Computed values

| Formula | Symmetry | System | Functional | Result |
|---|---|---|---|---|
| monoclinic TaNbO5 | Pm | titanium on the niobium site (TiNb), 1 in every 4 substituted | PBEsol | theoretical largest eigenvalue gap in the neighborhood of the Fermi level 1.800 eV; theoretical E_LUMO − E_HOMO 0.000 eV |
| monoclinic ordered CdSe0.4Te0.6 | Cm | - | PBEsol | a-axis length 14.84 Å; cell length b 4.486 Å; cell parameter along the c axis 10.96 Å |